Computed values

According to r2SCAN+rVV10, bare Ag(111) following sulfur adsorption, 6.9 × 10¹⁴ cm⁻² S added (0.86 nm² cell) (remark: a rebuilt layer, which a real surface needn't reach) has an initial-state mean Bader charge of the surface silver atoms that go on to bond 1 added S of 0.01 e, a final-state mean Bader charge of surface silver bonded to 1 added S of 0.13 e, an average initial length of the Ag–Ag back bonds left unbroken by the modification, for surface Ag atoms that bond to 1 added S of 2.880 Å and an avg. Ag-Ag back bond length, modified surface, intact bonds, surface Ag with 1 added S of 2.897 Å. According to r2SCAN+rVV10, the initially clean TiO<sub>2</sub>-terminated tetragonal SrTiO<sub>3</sub>(001) slab with 14.9 HCl per square nanometre adsorbed (1.21 nm² cell) (remark: a rebuilt layer, which a real surface needn't reach) has a mean Bader charge before the modification, lifted surface Sr bonded to 1 Cl of the added atoms of 1.62 e, a mean Bader charge of lifted surface Sr bonded to 1 Cl from the added atoms, after modification of 1.71 e, a ⟨d(Sr–O)⟩ before modification (unbroken back bonds, lifted surface Sr bound to 1 added Cl) of 2.681 Å and a mean intact Sr–O back-bond length after modification for a raised surface Sr atom bound to 1 added Cl of 2.642 Å. At the r2SCAN+rVV10 level, a rearranged form of bare C54-TiSi2(001), after adsorbing 7.7 O per nm² (1.57 nm² cell) (remark: a rebuilt layer, which a real surface needn't reach) shows an initial-state mean Bader charge of the surface titanium atoms that go on to bond 1 added O of 1.25 e, a final-state mean Bader charge of surface titanium bonded to 1 added O of 1.39 e, a bond distance before modification, averaged over the intact back bonds to the Si and Ti neighbors of surface Ti that goes on to bind 1 added O of 2.653 Å and a mean bond distance ⟨r⟩ after surface treatment for the surviving backbonds to Si and Ti of a surface Ti atom with 1 newly attached O of 2.692 Å. According to r2SCAN+rVV10, the hydroxylated (111) surface of bixbyite Y<sub>2</sub>O<sub>3</sub> with 3.1 bridging OH groups per nm², following adsorption of 2.1 HCl per nm² (1.94 nm² cell) (remark: a rebuilt layer, which a real surface needn't reach) has an initial-state mean Bader charge of the surface oxygen atoms that go on to bond 1 added H of -1.47 e, a final-state mean Bader charge of surface oxygen bonded to 1 added H of -1.36 e, a mean O–Y back-bond length before modification, for back bonds that stay intact, surface O bonded to 1 of the added H of 2.235 Å and a ⟨d(O–Y)⟩ of the intact back bonds after modification for surface O bonded to 1 of the added H atoms of 2.451 Å. At the r2SCAN+rVV10 level, bare Nb(110) following hydrogen adsorption, 6.5 × 10¹⁴ cm⁻² H added (0.92 nm² cell) shows an initial-state mean Bader charge of the surface niobium atoms that go on to bond 2 added H of -0.10 e, a final-state mean Bader charge of surface niobium bonded to 2 added H of 0.33 e, an average initial length of the Nb–Nb back bonds left unbroken by the modification, for surface Nb atoms that bond to 2 added H of 2.827 Å and an avg. Nb-Nb back bond length, modified surface, intact bonds, surface Nb with 2 added H of 2.853 Å. At the r2SCAN+rVV10 level, bare Au(111) following fluorine adsorption, 4.6 × 10¹⁴ cm⁻² F added (0.87 nm² cell) shows an initial-state mean Bader charge of the surface gold atoms that go on to bond 1 added F of -0.03 e, a final-state mean Bader charge of surface gold bonded to 1 added F of 0.17 e, an average initial length of the Au–Au back bonds left unbroken by the modification, for surface Au atoms that bond to 1 added F of 2.907 Å and an avg. Au-Au back bond length, modified surface, intact bonds, surface Au with 1 added F of 2.897 Å.